DFT results

Formula, System, Theory, Remark, Quadrupole coupling C_Q of ¹⁷O [MHz]
amorphous In-Zn oxide (In:Zn = 2:1), "O atom (bonded to 4 Zn; 3.02 Å from the defect) at interstitial H (charge -1; as a hydroxyl; nearest metals Zn at 2.3 Å, Zn at 2.4 Å, Zn at 2.7 Å, In at 2.7 Å and In at 3.0 Å)", LAK on r2SCAN geometries, "such values missed their lab check; a learned potential made the glass; it may ionize in a larger cell; metals trap two of the electrons, and in HSE06 such forms are almost never as stable as charge +1", 2.07